Simulation summary

According to isotropic Eliashberg theory in PBEsol, RhPtPbSb in P3m1, no. 156 has an isotropic Migdal–Eliashberg critical temperature of 1.2 K.
According to r²SCAN, alphaII-vanadium oxyphosphate has an electronic dielectric permittivity εel (r2SCAN meta-GGA) of 4.21.
At the r²SCAN level, ScAuAl in Pnma, no. 62 shows a ρ_calc of 8.06 g/cm³, an energy above the convex hull of competing phases of -88 meV atom⁻¹, a cohesive energy of 4.50 eV per atom and a D(EF) of 0.52 per eV per atom.
At the r²SCAN level, ScCuGe in P-62m shows a magnetization M of 0.00 Bohr magnetons per atom.
At the PBEsol, for one domain at 0 K level, Li3BiBrCl5 in P1, no. 1 shows a magnitude of the longitudinal piezoelectric coefficient d33 along c of 2.8 pC/N.
According to G0W0 from r²SCAN, NaCaSb in P-62m, no. 189 has a min. Eg^dir (G0W0, r2SCAN start) of 1.99 eV and a minimum direct gap minus fundamental gap from G0W0 on top of r2SCAN of 0.01 eV.
At the isotropic Eliashberg theory in r²SCAN level, HfPdAs in P-62m, no. 189 shows an isotropic Eliashberg Tc (r2SCAN) of 4.5 K.
At the r²SCAN+D4 level, BiO(HCO2) in P21/m, no. 11 shows an E_form of -1.11 eV per atom.